Computed values

We ran r²SCAN and r²SCAN+rVV10 on copper tungsten selenide (space group P-42m, #111) and found that its refractive indices for light polarised (across c) is 2.706 and its refractive indices for light polarised (along c) is 2.295.
When Ca2AsI (space group R-3m, #166) is calculated with r²SCAN+rVV10 and r²SCAN, the mean longitudinal polar phonon is 26 meV.
We ran r²SCAN on BiAlRuO6 (space group P42nm, #102) (at 600 K) and found that its lattice thermal conductivity (a) is 5.0 W/(m K), its lattice thermal conductivity (b) is 5.0 W/(m K) and its lattice thermal conductivity (c) is 6.4 W/(m K).
When AgMg2InTe4 (space group I-42m, #121) is calculated with r²SCAN and r²SCAN+rVV10, the electronic permittivity is 6.68, the ionic permittivity is 2.23, the refractive index is 2.58, the birefringence is 0.036, the reflectance below the gap is 0.195 and the electronic polarisability is 41.8 Å³ per formula unit.